Simulation summary

BaEu2NiO5 (Immm) / PBEsol / net moment 1.52 μB per atom
double perovskite MnCoY2O6 (010) surface, 8.3-Å-thick slab / r2SCAN / net moment 0.66 μB per atom